Task: estimate the PBEsol result for Rb2SCl4Br2 in I4/mmm, no. 139.
Answer: mean electron mass 0.44 electron masses

Task: estimate the MS-B86bl result for ZrSnSi2O8 in I-4 (-3% biaxial strain in the (001) plane).
Answer: mean electron mass 0.47 electron masses